Computed values

Pu$_{2}$ScTl$_{3}$Te$_{6}$ (C2/m) | r2SCAN+rVV10 | average Bader volume per Tl atom: 32.1 Å³ | average Bader volume per Sc atom: 12.3 Å³ | average Bader volume per Pu atom: 23.4 Å³ | average Bader volume per Te atom: 42.2 Å³
BaSi$_{6}$ON$_{8}$ (Imm2) | r²SCAN | average Bader volume per Ba atom: 25.8 Å³ | average Bader volume per Si atom: 3.1 Å³ | average Bader volume per O atom: 13.8 Å³ | average Bader volume per N atom: 16.6 Å³
AlGa$_{15}$Mg$_{4}$ (P4/mmm) | r²SCAN | average Bader volume per Mg atom: 6.3 Å³ | average Bader volume per Ga atom: 21.0 Å³ | average Bader volume per Al atom: 13.9 Å³
CuCrTiS4 (P2) | r²SCAN | average Bader volume per Cu atom: 11.8 Å³ | average Bader volume per Cr atom: 9.5 Å³ | average Bader volume per Ti atom: 8.8 Å³ | average Bader volume per S atom: 22.8 Å³